Simulation summary

compound	case	method	remark	result
amorphous HfO₂ film surface with an areal OH density of 6.7/nm²	reaction [C4H9S]* + Hf(NEtMe)4 → NEtMe* + [C4H9S]Hf(NEtMe)3 (Hf(NEtMe)4 = tetrakis(ethylmethylamido)hafnium) at a full inhibitor layer of butanethiol (bound by BuSH + OH* → C4H9S* + H2O; 3.3 per nm²), 1.19 nm² cell, gas at 10 Pa	transition-state theory on ωB97M-V//r2SCAN+rVV10	not checked against measurements; from a constrained structure, not a true saddle; one patch of a glass that a learned potential made; with estimated vibrations	log10 of the net rate per site in s⁻¹, ignoring competing reactions (150 °C) -6.3; log10 of the net rate per site in s⁻¹, ignoring competing reactions (250 °C) -6.5; log10 of the net rate per site in s⁻¹, ignoring competing reactions (350 °C) -6.6
MoOBr* dissociation to MoO* + Br* at the (321) surface of molybdenum	-	RPBE//rev-vdW-DF2	this method puts whole depositions too far uphill	reaction energy (each species adsorbed separately) -0.47 eV
pre-reaction complex of the gas-phase reaction Si(OCH₃)₃(CH₂CH₂CH₃) + Si(O)(OSiH₃)₃ → Si(OCH₃)₃(CH₂CH₂CH₂) + Si(OH)(OSiH₃)₃	doublet; second reactant: a molecular model of a non-bridging oxygen, which is an Si-O radical; surface modeled: silica	r2SCAN-D4//ωB97X-D3(BJ)	not checked against measurements	enthalpy at 298 K relative to the separated reactants -43.5 kJ/mol
a-InGaZnO₄ (cooling rate 3 K/ps)	Zn atom (bonded to 4 O; 2.37 Å from the defect) at interstitial H (charge +1; as a hydroxyl; nearest metals Zn at 2.4 Å, Zn at 2.4 Å, In at 2.6 Å, Zn at 2.7 Å and In at 2.9 Å)	HSE06 on r2SCAN geometries	such values missed their lab check; a learned potential made the glass	quadrupole coupling C_Q of ⁶⁷Zn -12.9 MHz